Simulation summary

compound	case	functional	remark	ΔE<sub>elec</sub> of reaction [eV]	Gibbs reaction energy at 200 °C, all gases at 1 bar each [eV]	Gibbs reaction energy at 300 °C, all gases at 1 bar each [eV]	Gibbs reaction energy at 400 °C, all gases at 1 bar each [eV]
reaction Ni(EtCp)2(g) + 14 O2(g) → Ni(s) + 14 CO2(g) + 9 H2(g)	-	optB88-vdW//rev-vdW-DF2	this method missed its lab check, putting depositions too far uphill	-55.63	-60.96	-61.81	-62.69
reaction 5 Ti(CH3)2Cp2(g) + 9 SiH2I2(g) → Ti5Si3(s) + 10 CpH(g) + 6 SiHI3(g) + 5 C2H4(g) + 6 H2(g)	-	optB88-vdW//rev-vdW-DF2	this method missed its lab check, putting depositions too far uphill	8.54	-0.74	-2.53	-4.28
the reaction Zr(N(CH3)2)4(g) + Si2H6(g) → ZrSi2(s) + 4 CH3NCH2(g) + 5 H2(g)	-	rev-vdW-DF2	this method missed its lab check, putting depositions too far uphill	4.00	-0.95	-1.82	-2.70
CoH(PF<sub>3</sub>)<sub>4</sub>(g) + 2 SiH<sub>3</sub>N(CH<sub>3</sub>)<sub>2</sub>(g) = CoSi<sub>2</sub>(s) + 2 HN(CH<sub>3</sub>)<sub>2</sub>(g) + 4 PF<sub>3</sub>(g) + (5/2) H<sub>2</sub>(g)	-	RPBE//rev-vdW-DF2	this method missed its lab check, putting depositions too far uphill	0.30	-3.55	-4.30	-5.04
the reaction 5/3 Al(CH3CH(CH2)CH3)3(g) + Co(tmeda)Cl2(g) → CoAl(s) + 2/3 AlCl3(g) + tmeda(g) + 5 CH3C(CH2)CH3(g) + 5/2 H2(g)	tmeda: tetramethylethylenediamine	optB88-vdW//rev-vdW-DF2	this method missed its lab check, putting depositions too far uphill	1.19	-4.12	-5.05	-5.99
reaction Ru(CH2CHCH2)2(cod)(g) + 3 HCHO(g) → Ru(s) + 7 C2H2(g) + 3 CO(g) + 7 H2(g)	cod: 1,5-cyclooctadiene	rev-vdW-DF2	this method missed its lab check, putting depositions too far uphill	18.17	6.74	4.77	2.79
the reaction Ir(C2H4)2(acac)(g) + 7 H2O(g) → Ir(s) + 9 CO(g) + 29/2 H2(g)	acac: acetylacetonate	r2SCAN+rVV10//rev-vdW-DF2	this method missed its lab check, putting depositions too far uphill	16.01	3.05	1.01	-1.05
reaction 2 Cu(hfac)(cod)(g) → Cu(s) + Cu(hfac)2(g) + 2 cod(g)	cod: 1,5-cyclooctadiene, hfac: hexafluoroacetylacetonate	rev-vdW-DF2	this method missed its lab check, putting depositions too far uphill	1.02	0.20	0.04	-0.11
the reaction Ni(iPr-dad)2(g) → Ni(s) + 8 C(s) + 2 N2(g) + 8 CH4(g)	iPr-dad: 1,4-diisopropyl-1,4-diazabutadiene	RPBE//rev-vdW-DF2	this method missed its lab check, putting depositions too far uphill	-6.03	-12.80	-14.04	-15.27
tungsten film growth reaction W(C<sub>6</sub>H<sub>6</sub>)<sub>2</sub>(g) + 12 HCOOH(g) → W(s) + 24 CO(g) + 18 H<sub>2</sub>(g)	-	RPBE//rev-vdW-DF2	this method missed its lab check, putting depositions too far uphill	22.73	-1.49	-5.55	-9.64
reaction Cu(hfac)(cod)(g) + 1/2 [AlI3]2(g) + 10 H2(g) → CuAl(s) + cod(g) + CH3CCH(g) + C2H4(g) + 2 H2O(g) + 6 HF(g) + 3 HI(g)	cod: 1,5-cyclooctadiene, hfac: hexafluoroacetylacetonate	r2SCAN+rVV10//rev-vdW-DF2	this method missed its lab check, putting depositions too far uphill	0.34	-1.64	-2.26	-2.84
the reaction Zn(C2H5)2(g) + 1/2 [CoCl2]2(g) → Co(s) + ZnCl2(g) + C2H4(g) + C2H6(g)	-	RPBE//rev-vdW-DF2	this method missed its lab check, putting depositions too far uphill	-1.98	-2.76	-2.91	-3.05
reaction TiCpCl3(g) + 7/2 SiH4(g) → TiSi2(s) + 3/2 SiCl2(g) + 5/2 C2H2(g) + 7 H2(g)	-	r2SCAN+rVV10//rev-vdW-DF2	this method missed its lab check, putting depositions too far uphill	8.80	4.18	3.33	2.46
reaction 1/2 [RhCl(CO)2]2(g) + 1/2 H2O(g) → Rh(s) + 1/2 CO2(g) + 3/2 CO(g) + HCl(g)	-	rev-vdW-DF2	this method missed its lab check, putting depositions too far uphill	1.28	-0.15	-0.41	-0.67
the reaction 2/3 ScSi(s) + SiH2I2(g) → 2/3 ScI3(s) + 5/3 Si(s) + H2(g)	-	rev-vdW-DF2	not checked against measurements	-1.97	-1.68	-1.62	-1.57
reaction Mo(N(CH3)2)4(g) + 4 N2H4(g) → Mo(s) + 8 HCN(g) + 16 H2(g) + 2 N2(g)	-	RPBE//rev-vdW-DF2	this method missed its lab check, putting depositions too far uphill	9.84	-7.66	-10.47	-13.32